Calculated properties

the gas-phase dissociation PbMe → Pb + CH3 by B2GP-PLYP-D3(BJ)//ωB97X-D3(BJ) (remark: not checked against measurements; an atom's spin-orbit lowering may be too small) → 0 K bond dissociation energy 1.58 eV
the gas-phase dissociation Se(SiMe3)Cl → Se(SiMe3) + Cl by B2GP-PLYP-D3(BJ)//ωB97X-D3(BJ) (remark: not checked against measurements) → 0 K bond dissociation energy 2.57 eV
gas-phase MgI(NH$_{2}$) fragmenting into Mg(NH$_{2}$) and atomic iodine by B2GP-PLYP-D3(BJ)//ωB97X-D3(BJ) (remark: not checked against measurements) → 0 K bond dissociation energy 3.49 eV
the gas-phase dissociation InMe(OSiMe3) → InMe + OSiMe3 by PBE0-D3(BJ)//ωB97X-D3(BJ) (remark: not checked against measurements) → 0 K bond dissociation energy 2.60 eV
Ta(SH)$_{5}$ → Ta(SH)$_{4}$ + SH (gas phase) by r²SCAN-D4//ωB97X-D3(BJ) (remark: not checked against measurements) → 0 K bond dissociation energy 2.55 eV
gas-phase dissociation Si(OH)2(OMe)2 → Si(OH)(OMe)2 + OH by ωB97M-V//ωB97X-D3(BJ) (remark: not checked against measurements) → 0 K bond dissociation energy 5.93 eV
the gas-phase dissociation C5F12 → n-C3F7 + C2F5, parent molecule: perfluoropentane by r²SCAN-D4//ωB97X-D3(BJ) (remark: not checked against measurements) → 0 K bond dissociation energy 3.31 eV
gas-phase SFBr fragmenting into SF and atomic bromine by PBE0-D3(BJ)//ωB97X-D3(BJ) (remark: not checked against measurements) → 0 K bond dissociation energy 2.35 eV